DFT results

MgY2S3 (P-3m1), neutral missing S atom (V_S) (next to 3 Mg and 3 Y), 24-atom cell, chemical potentials of the pure elements | TM (remark: doubtful: it includes the strain energy of another functional's geometry) | defect formation enthalpy ΔHf: 4.4 eV
KGdS2 (R-3m), (11-20) surface, 4.0 Å film | HSE | largest atomic spin magnetic moment: 6.881 μB
Ta5Ga2C3 (R-3m) | GGA-PBEsol | ΔEf: -0.6 eV atom⁻¹
CoNi4Si10 (C2/m) | r²SCAN | DOS within ~0.4 eV of EF: 0.199 states/eV per atom
Ni10Si2SeS3 (Amm2) | SG4 (remark: doubtful: it includes the strain energy of another functional's geometry) | energy relative to the composition-weighted average of Ni5SiSe2 and Ni5SiS2 in their I4/mmm forms: -0.831 meV per atom
wurtzite-derived zinc silicon nitride | HSE | calculated widest band gap in the vicinity of the Fermi level: 4.817 eV | calculated ε(lowest unoccupied) − ε(highest occupied): 4.817 eV
In3GaTeSe3 (Pm) | rev-vdW-DF2 (remark: doubtful: the gap is so narrow that the bands may be inverted) | average electron effective mass: 0.05 m0
Ti2RuNiSb2 (110) (I-42d), t_film = 6.3 Å | r2SCAN+rVV10 | surface energy per unit area: 2.0 J m⁻²